Simulation summary

Calculations on Ag$_2$GeS$_3$ in Cmc2$_1$ with DFT (r2SCAN) yield a static dielectric constant ε$_0$ of 10.
Calculations on PbHf(BO3)2 in R-3 with DFT (r2SCAN) yield a static dielectric constant ε$_0$ of 21.
Calculations on La$_2$Bi$_4$O$_9$ in C2 with DFT (r2SCAN) yield a static dielectric constant ε$_0$ of 40.
Calculations on GaNb$_3$O$_9$ in Pmc2$_1$ with DFT (r2SCAN) yield a static dielectric constant ε$_0$ of 34.